tetragonal Al2Ho2O7Sr [I4/mmm]
functional: a search for surface states (r2SCAN)
remark: 4f levels left out
theoretical intrusion of filled surface bands into the bulk gap: 0.12 eV

Ba4Ta2O9 [P63/m]
functional: a search for surface states (r2SCAN)
theoretical intrusion of filled surface bands into the bulk gap: 0.04 eV